When Si(OEt)4 adsorbed on bare anatase TiO2(101) (coverage 0.52 × 10¹⁴ cm⁻², molecular state) is calculated with ωB97M-V//r²SCAN+rVV10 (remark: not checked against measurements; at best metastable, as a reacted form is lower in r2SCAN+rVV10), the adsorption energy (negative if bound) is -1.87 eV.
When a freestanding 1.7-nm-thick (001)-oriented thin film of titanium disilicide (TiSi2) [Fddd] (axes chosen so that a < b < c, 8-atomic-layer slab, ordered oxygen overlayer on the upper surface, coverage 5.1 atoms nm⁻², 300 K, current in the [100] direction) is calculated with RPBE on rescaled r²SCAN geometries (remark: not checked against measurements), the ballistic conductance divided by width (Gb/W) is 11.1 G₀/nm, the area-normalized ballistic conductance is 0.498 ×10¹⁵ S/m², the bulk-normalized ballistic conductance per area is 0.753, the bulk-normalized conductivity (CRTA, same τ as bulk) is 0.511 and the fraction of the adsorbate-free film's ballistic conductance along the same lattice direction is 0.935.
We ran LAK + defect scattering theory on off-center H_Si in platinum silicide (PtSi) [Pnma] (remark: not checked against measurements; the crystal distorts easily, so it may depend on the cell) and found that its average residual resistivity per at.% over crystal directions, dilute limit is 15.1 μΩ cm per at.%.
We ran ωB97X-D3(BJ) on gaseous SbH3⁺ (doublet, cation of: antimony trihydride) and found that its zero point energy (ZPE) is 0.536 eV.
We ran r²SCAN-D4//ωB97X-D3(BJ) on the gas-phase ion-pair formation e⁻ + Si(OH)(OEt) → Si(OH)⁺ + OEt⁻ + e⁻ (remark: not checked against measurements) and found that its thermochemical onset at 0 K is 9.85 eV.
When an O atom (of a hydroxyl; neighbours Ga at 1.86 Å (which has 4 O), Ga at 1.91 Å (4 O); H at 1.046 Å; 1.05 Å from the defect) at an O vacancy holding two H (charge +2; as one H on metal and a hydroxyl; the missing O was bonded to 1 In, 1 Ga and 1 Zn; nearest metals Zn at 1.9 Å, Ga at 2.0 Å, In at 2.5 Å, Ga at 2.7 Å and Ga at 3.1 Å) in amorphous form of InGaZnO4 is calculated with LAK on r²SCAN geometries (remark: such values missed their lab check; a learned potential made the glass), the C_Q(¹⁷O) is 5.38 MHz and the electric field gradient asymmetry parameter is 0.61.
When gaseous Mn(CO)4 (name: tetracarbonylmanganese) is calculated with ωB97M-V//ωB97X-D3(BJ) (remark: not checked against measurements; a ground state's spin is unsure), the EA (vertical) is 1.45 eV.
When one tin atom on an unsupported 1H-WS2 monolayer with a pair of sulfur vacancies stacked directly above one another in the two faces is calculated with r²SCAN+rVV10 (remark: this method missed its lab check), the Eb at the lowest-energy site, relative to the free atom (positive = bound) is 2.79 eV, the energy of the transition state for crossing the sheet, with the free atom as zero is 1.61 eV, the lowest-energy-site energy with respect to bulk tin is 0.60 eV, the ΔETS for passing through the sheet (ref. bulk Sn) is 5.00 eV, the relative energy of the deepest site (zero: adatom on pristine sheet) is -1.78 eV and the ETS for penetration vs. adatom on the pristine sheet is 2.63 eV.
When gaseous Mo(OH)2Cl2 is calculated with PW6B95-D3(BJ)//ωB97X-D3(BJ) (remark: the singlet is spin-contaminated, so the true gap may be twice this), the E(singlet) − E(triplet) is 33.1 kJ mol⁻¹.
When the Mn interstitial complexed with B on a lattice site (Mn_i–B_Si) in silicon (Si) (charge +1, spin 5/2, about C3v symmetry, nucleus: Mn with 1 B at 2.21 Å and 9 Si at 2.48 to 2.82 Å, part of the defect and with the most spin) is calculated with PBEsol on HSE06 geometries (remark: not checked against measurements), the ⁵⁵Mn quadrupole coupling constant CQ is -14.0 MHz.
We ran ωB97M-V//ωB97X-D3(BJ) on the gas-phase proton-transfer reaction MoCl4 + HCOOH → Mo(HCOO)Cl3 + HCl and found that its transmission coefficient κ (Eckart tunneling, highest TS, 100 °C) is 1, its transmission coefficient κ (Eckart tunneling, highest TS, 200 °C) is 1, its transmission coefficient κ (Eckart tunneling, highest TS, 300 °C) is 1 and its transmission coefficient κ (Eckart tunneling, highest TS, 400 °C) is 1.
When the reaction Ru(C2H5)(Cp)* → Ru(Cp)* + C2H5* on Ru(0001) is calculated with optB88-vdW//rev-vdW-DF2 (remark: this method puts whole depositions too far uphill), the ΔEr (each adsorbed species calculated separately) is -0.53 eV.
When the F/NH-terminated β-Si3N4(0001) surface (6.0 F and 6.0 NH per nm²) after replacement of 1.3 N atoms per nm² with 3 F each (simulation cell with a 1.50 nm² cross-section parallel to the surface) is calculated with r²SCAN+rVV10 (remark: a rebuilt layer, which a real surface needn't reach; from a provisional projection), the mean ICOHP for F-Si pairs where the added F binds to 1 Si is -8.89 eV and the ICOBI bond index of the F–Si bonds, averaged over added F with Si coordination number 1 is 0.66.
When the N interstitial (N_i) in monoclinic gallium(III) oxide (charge +2, spin 1/2, about C1 symmetry, nucleus: Ga with 6 O at 1.90 to 2.05 Å, 2.77 Å from the atom with the most spin) is calculated with PBEsol on HSE06 geometries (remark: the isotropic part lacks core polarization), the Fermi contact term for ⁶⁹Ga is 172 MHz and the ⁶⁹Ga anisotropic hyperfine parameter b (A∥ = a + 2b) is 8.38 MHz.
We ran HSE06 ΔSCF on r²SCAN+rVV10 geometries on a Si atom (in SiH2; bonded to 2 H, and to O and Si of the surface) of reacted SiH2 (inserted into a surface Si-O bond) on amorphous SiO2 surface at a coverage of 4.1 OH per nm² (coverage = 0.69/nm2) (remark: its lab check passed, but had no case like this; one small patch, and a learned potential made the glass; the surface is metastable, as it has a lower form; other products may be lower) and found that its EB(Si 2p3/2) (adsorbate-free surface E_vac = 0, calibrated to one experimental line) is 107.15 eV and its Si 2p3/2 BE shift from the substrate signal is -1.77 eV.
We ran rev-vdW-DF2//r²SCAN+rVV10 on H2O on hydroxylated α-Al2O3(1-102) (4.1 terminal OH, 4.1 bridging OH per nm²) (coverage 0.82 × 10¹⁴ cm⁻², molecular state) (remark: not checked against measurements) and found that its adsorption energy (negative if bound) is -1.83 eV.
We ran one-shot HSE06 on r²SCAN+rVV10 orbitals and geometries on a vacuum-separated Hf0.5Zr0.5O2 (-111) slab containing 5 cation layers and constructed from the monoclinic structure (space group P21/c) (alternating Hf and Zr planes, 3 NH3 adsorbed per 44 Å² cell on each surface) (remark: not checked against measurements; sensitive to the arrangement of H; the k-mesh can miss a band edge) and found that its electron affinity (E_vac − bulk EC), higher-E_vac face is -0.15 eV and its bulk-referenced electron affinity (lower-vacuum-level side) is -0.18 eV.
When As substituting for Si at the (110) twin boundary in MnP-type NiSi (one solute atom per 0.68 nm²) is calculated with r²SCAN (remark: not checked against measurements), the lowest segregation energy, referenced to a substitutional site in bulk NiSi (negative values favour segregation) is -0.16 eV.
When sphalerite-type AlN with Si occupying 12.5% of the cation sublattice and compensating vacancies occupying 4.17% of it (fully relaxed Al40Si6N48 supercell, one special quasi-random structure) is calculated with r²SCAN+rVV10 (remark: not checked against measurements), the E − Ewz is 50.2 meV per formula unit.
We ran a collision-limit estimate on ωB97M-V//PBE0-D3(BJ) on the gas-phase reaction HfCl3(NEt2) → HfCl2(NEt2) + Cl (remark: not checked against measurements) and found that its log10 of the upper limit to the high-pressure-limit rate constant (s⁻¹) at 200 °C is -39.7, its log10 of the upper limit to the high-pressure-limit rate constant (s⁻¹) at 300 °C is -29.8 and its log10 of the upper limit to the high-pressure-limit rate constant (s⁻¹) at 400 °C is -22.8.
We ran DD-RSH-CAM on a B atom occupying a Li lattice site (B_Li) in ferroelectric lithium niobate (remark: a less sure level) and found that its emission bandwidth at room temperature for hole capture by a center of charge +1 is 0.74 eV.
We ran B3LYP-D4/C-PCM on aqueous-phase Si–O bond scission by H3PO4 + H3O⁺ in the SiO2 model cluster Si(OH)2F-OSi(OH)3 (associative mechanism, 3 additional explicit waters, preformed etchant complex at 1 mol/L) (remark: this method missed its lab check) and found that its rise in G at 25 °C evaluated between the same two points as the ωB97M-V barrier is 42.9 kJ mol⁻¹.
We ran PBE0-D3(BJ)//ωB97X-D3(BJ) on the reaction HfO(OH)(g) + e⁻ → Hf(OH)⁻(g) + O(g) (remark: not checked against measurements) and found that its thermochemical onset at 0 K is 7.31 eV.
We ran ωB97M-V//ωB97X-D3(BJ) on e + ZrHCl3 → H + ZrCl3+ + 2e (dissociative ionization, gas phase) (remark: not checked against measurements) and found that its thermochemical onset at 0 K is 10.80 eV.
We ran HSE06 on r²SCAN geometries on an Cu atom dissolved interstitially in amorphous TiO2 (q = +2 e, averaged over the simulation cells) (remark: not checked against measurements; a learned potential made the glass; a lower path may be missing) and found that its energy barrier to migrate 10 Å from the most stable site is 1.91 eV.
We ran HSE06 on r²SCAN geometries on an O atom (bonded to 1 In and 4 Zn; 2.79 Å from the defect) at an O vacancy holding two H (charge 0; as two H on metals; the missing O was bonded to 1 In and 3 Zn; nearest metals Zn at 1.9 Å, Zn at 2.1 Å, Zn at 2.2 Å, In at 2.3 Å and Zn at 3.0 Å) in amorphous In-Zn oxide (In:Zn = 1:3) (remark: such values missed their lab check; a learned potential made the glass; the sign means little, as η is near 1) and found that its C_Q(¹⁷O) is 1.82 MHz.
When a surface Mo atom (bonded to 10 Mo, and to Cl of the adsorbate; level with the adsorbate-free surface's top heavy atom; one of 7 alike) beside the adsorbed product of the step WCl5 → WCl4* + Cl* on clean Mo(110) (coverage = 0.89/nm2) is calculated with RPBE ΔSCF on r²SCAN+rVV10 geometries (remark: its lab check passed, but had no case like this; the product may have lower forms), the Mo 3d5/2 binding energy (referenced to the Fermi level, calibrated to one measured line) is 227.70 eV and the Mo 3d5/2 BE shift from the substrate signal is -0.20 eV.
We ran HSE on interstitial H at the interfaces of Si3N4 on both polar surfaces of Al0.25Ga0.75N (5.0 Å into the amorphous Si3N4 from interface 1, the metal face, (0001), of Al0.25Ga0.75N against Si3N4, bonded to 1 N at charge +1, bonded to 1 Si at charge -1) (remark: one site in one model; its depth differs with its charge; this method missed its lab check) and found that its effective U for charge state 0 is -3.31 eV.
When the reaction O-H* + Hf(NMe2)4 → O-Hf(NMe2)3* + HNMe2 (Hf(NMe2)4 = tetrakis(dimethylamido)hafnium) at a full inhibitor layer of pyrrole (bound by pyrrole + OH* → C4H4N* + H2O; 3.3 per nm²) on a-HfO2 with a surface OH coverage of 6.7 per nm² (cell footprint 1.19 nm²) is calculated with ωB97M-V//r²SCAN+rVV10 (remark: not checked against measurements; one patch of a glass that a learned potential made), the reaction energy from the separated reactants to the adsorbed products is -0.82 eV and the overall reaction energy, separated reactants to separated products is -1.28 eV.
When gaseous Ru(nacnac)2 (nacnac: N,N'-dimethyl-2,4-pentanediiminato) is calculated with PBE0-D3(BJ) (remark: a ground state's spin is unsure), the d_min(Ru-N), central atom to ligand is 1.967 Å, the longest Ru–N coordination distance at the Ru center is 1.982 Å, the IAO atomic charge at the Ru centre is 0.67 e and the Bader charge of the central Ru atom is 1.02 e.
When the strontium–rhenium neutral-atom pair in isolation (collision: head-on, energy: CM frame, electronic state: lowest found) is calculated with scalar-relativistic MP2 (remark: not checked against measurements; lacks spin-orbit coupling, which matters here), the internuclear separation at closest approach for E = 1 eV is 2.503 Å, the internuclear separation at closest approach for E = 3 eV is 1.938 Å, the internuclear separation at closest approach for E = 30 eV is 1.441 Å and the internuclear separation at closest approach for E = 100 eV is 1.177 Å.
When the dissociative (e,2e) reaction of gas-phase SiFBr2 leading to neutral SiBr2 and the F⁺ ion is calculated with r²SCAN-D4//ωB97X-D3(BJ) (remark: not checked against measurements), the thermochemical onset at 0 K is 22.40 eV.